Within GGA-PBE, I incorporated on the Se sublattice (site 2 of 5) in Cd$_4$Hg$_2$SSe$_5$ (P3m1) (1 in 15) is found to have a ΔE$_{sub}$ of 0.57 eV.
Within LDA, Hf incorporated on the Zr sublattice in CWZr (P3m1) (1 in 9) (remark: doubtful: it includes the strain energy of another functional's geometry) is found to have a ΔE$_{sub}$ of -0.17 eV.
Within PET-OMat-S (machine-learned potential), Si substituting for P (site 4 of 5) in B6P5As (Cm) (1 in 15) is found to have a ΔE$_{sub}$ of 1.36 eV.
Se incorporated on the N sublattice in CN$_2$Ti$_3$ (P$\bar{3}$m1) (1 in 8) was studied in SevenNet-0 (machine-learned potential), where its ΔE$_{sub}$ equals 3.98 eV.
Within PET-OMat-S (machine-learned potential), Mg substituting for Ti in TiSb2 (I4/mcm) (1 in 8) is found to have a ΔE$_{sub}$ of 0.99 eV.
Within r²SCAN, Al incorporated on the Si sublattice (site 3 of 3) in C$_4$MoSi$_3$ (P3m1) (1 in 12) is found to have a ΔE$_{sub}$ of 0.81 eV.
Cd substituting for Sr in calcite-type SrCO3 (R-3c) (1 in 8) was studied in SevenNet-l3i5+D3(BJ) (machine-learned potential), where its ΔE$_{sub}$ equals 4.85 eV.
Mg incorporated on the Ga sublattice (site 3 of 3) in As$_2$Ga$_3$InSb$_2$ (P3m1) (under +1.6% of biaxial strain in the (0001) plane, 1 in 12) was studied in r²SCAN (remark: doubtful), where its ΔE$_{sub}$ equals -0.49 eV.
Within GGA-PBE, S incorporated on the Cl sublattice in hexagonal lanthanum(III) chloride (P6$_3$/m) (1 in 18) is found to have a ΔE$_{sub}$ of 2.78 eV.
Ca incorporated on the Li sublattice (next to 2 Br and 4 Cl) in BrClLi$_2$ (P4/mmm) (1 in 16) was studied in GGA-PBEsol (remark: doubtful: it includes the strain energy of another functional's geometry), where its ΔE$_{sub}$ equals 1.74 eV.
Within PET-OMAD-S (machine-learned potential), C incorporated on the N sublattice (next to 2 Nb and 3 Ta) in N$_2$NbTa (P$\bar{6}$) (1 in 18) is found to have a ΔE$_{sub}$ of 2.02 eV.
Ti substituting for V in TaVO5 (Pnma) (1 in 4) was studied in r²SCAN, where its ΔE$_{sub}$ equals 0.80 eV.
Within BLYP, Sn incorporated on the Al sublattice (next to 8 Al, 1 Ti and 3 W) in Al$_6$TiW (C2/m) (1 in 18) (remark: doubtful: it includes the strain energy of another functional's geometry) is found to have a ΔE$_{sub}$ of 1.89 eV.
Sb incorporated on the Ge sublattice (site 4 of 4) in Ge$_6$Si$_5$Sn (Pmm2) (1 in 12) was studied in GGA-PBE (remark: doubtful), where its ΔE$_{sub}$ equals 0.72 eV.
Within GGA-PBEsol, Al incorporated on the Cd sublattice in cadmium telluride (P3m1) (1 in 18) (remark: doubtful) is found to have a ΔE$_{sub}$ of 0.79 eV.
Cl substituting for S (site 2 of 3) in alpha-Al2S3 (P61) (1 in 18) was studied in MACE-MPA-0 (machine-learned potential), where its ΔE$_{sub}$ equals -0.20 eV.